| crystal | space group | case | theory | remark | result |
|---|---|---|---|---|---|
| SnPtS4 | P2/m, #10 | isolated sheet, 1-layer | DFT-LDA | doubtful: it includes the strain energy of another functional's geometry | E_form -0.50 eV per atom |
| Ta2Nb2BC | P-3m1, #164 | (10-10) surface, film 5.4 angstroms in thickness | DFT-LDA | - | surface energy per unit area 2.80 J/m² |
| SrCuSb | P6_3/mmc, #194 | (11-20) surface, film 6.7 angstroms in thickness | GGA-PBEsol | - | mean NN distance 2.739 Å; geometric slab thickness excluding atomic radii 4.774 Å; shortest nearest-neighbor distance 2.482 Å |
| LiZnP | F-43m | - | PET-MAD-S 1.6 (machine-learned potential) | - | shear modulus (VRH average) 55.51 GPa; modulus of elasticity (Hill average) 130.3 GPa; C11 130.8 GPa; C12 34.56 GPa; C44 61.04 GPa; Poisson's ratio (Voigt–Reuss–Hill average) 0.174 |
| W2MoS6 | Cm, #8 | isolated sheet, layer count 3 | rev-vdW-DF2 | doubtful | electron affinity (EA) 4.48 eV |
| TiPdZn2 | P4/mmm, #123 | (110) surface, film 8.5 angstroms in thickness | WC | - | N(E) within ~0.2 eV of EF 0.883 states/eV per atom |
| InCr3O4Cl4 | Pmm2, #25 | isolated sheet, layer count 2 | LDA+U | - | largest single-site spin moment (m_max) 2.981 μB |
| GeSiO4 | Cmmm, #65 | - | r²SCAN | - | E_form -2.37 eV per atom |
| cobalt pentlandite (Co9S8) | - | Co-site Mn (6-fold site), substitution level 1/18 | r²SCAN | - | unit-cell parameter a 9.705 Å; mean distance between the dopant and its 6 nearest neighbours 2.277 Å; relative change in volume per atom -0.406 % |
| HfMoSi | Pnma | (001) surface, 12.3 Å film | SevenNet-0 (machine-learned potential) | - | surface energy per unit area 2.27 J/m² |
| SnGe3 | P3m1, #156 | (11-20) surface, H-terminated 6.2 Å slab | GGA-PBE | - | ionization energy 4.95 eV |
| Ta2O5 | Cmmm, #65 | (010) surface, film 19.5 angstroms in thickness | GGA-PBEsol | - | surface energy per unit area 0.76 J/m² |
| SiSn | F-43m, #216 | neutral missing Sn atom, supercell size: 32 atoms | r²SCAN | doubtful: the moment doesn't fit the electron count, so bands are partly filled on this k-mesh | cell spin magnetic moment 0.667 μB; largest single-site spin moment (m_max) 0.059 μB |
| WMo3S6Se2 | P3m1, #156 | neutral missing Se atom (next to 3 W), 36-atom cell, μi = μi(pure element) | PET-OMat-S+D3(BJ) (machine-learned potential) | - | formation enthalpy 2.97 eV |
| HgZnSeTe | R3m, #160 | Te-site P, substitution level 1/7 | LAK | doubtful: it includes the strain energy of another functional's geometry | substitution energy 0.64 eV |
| NbW | Cmmm, #65 | (100) surface, film 6.4 angstroms in thickness | GGA-PBEsol | - | E_vac − EF 3.95 eV |